Calculated properties

We ran DFT (LDA) on B2S2O9 [C2] (+1% biaxial strain in the (001) plane) and found that its mean electron effective mass is 1.02 electron masses.
We ran PET-OMat-S (machine-learned potential) on CaLaRu₄Ge₄ [P4/mmm, No. 123] and found that its bulk modulus is 107 GPa.
When VCu₃ [P6₃/mmc, No. 194] is calculated with HISS, the net magnetic moment is 0.00 μB per atom.
When Cu4PbSiS4Se2 [Cm] is calculated with DFT-r2SCAN, the density is 5.283 g/cm³, the mean distance to the nearest neighbour is 2.258 Å, the lattice constant a is 6.646 Å, the lattice constant b is 11.59 Å, the lattice constant c is 6.645 Å and the β of the conventional cell is 107.6 °.